With LDA, we obtain for calcium-doped wurtzite ZnO (8.33% of cation sites) ((0001) film, -1% biaxial strain, one Zn44Ca4O48 SQS) (remark: not checked against measurements) an electromechanical coupling kt² of 8.1 %.
Calculations on beryllium-doped wurtzite ZnO (50% of cation sites) (stress-free, Zn24Be24O48 SQS supercell, one configuration) with r2SCAN (remark: not checked against measurements; functionals disagree widely) yield an electromechanical coupling kt² of 1.2 %.